Simulation summary

formula & symmetry & case & functional & remark & result \\
\hline
MoNiAu$_{2}$ & No. 99 & Cu atom occupying an Au lattice site (next to 8 Au and 4 Mo), 1/16 substitution & DFT (r2SCAN) & doubtful: the cells may differ in a second way, such as a distortion that only some of them made, so their differences needn't come from the stated change & density of states within about 0.4 eV of the Fermi level 0.612 states/eV per atom \\
SrLa$_{5}$Au$_{6}$ & No. 12 & - & r²SCAN+rVV10 & - & density of states within about 0.4 eV of the Fermi level 0.752 states/eV per atom \\
Ga$_{8}$Te$_{3}$SeS$_{4}$ & No. 1 & - & mBEEF & - & theoretical widest gap near the Fermi level 1.010 eV; theoretical gap between filled and empty levels 1.010 eV \\
BaSr$_{3}$S$_{4}$ & No. 123 & neutral Sr vacancy defect (site 1 of 2), cell size N$_{atoms}$ = 32 & DFT (r2SCAN) & doubtful: the moment doesn't fit the electron count, so bands are partly filled on this k-mesh & theoretical widest gap near the Fermi level 2.678 eV; theoretical gap between filled and empty levels 0.000 eV \\